Calculations on Lu4Te3S4 in C2/m with HSE yield a mean bond length between the Lu site and its 7 nearest neighbours of 2.902 Å.
With GGA-PBEsol, we obtain for LuHO2 in P2_1/m a mean bond length between the Lu site and its 7 nearest neighbours of 2.277 Å.